Simulation summary

| Formula | Space group | Theory | Formation energy from the elements [eV atom⁻¹] |
|---|---|---|---|
| CNbV | P3m1, no. 156 | r2SCAN meta-GGA | -0.51 |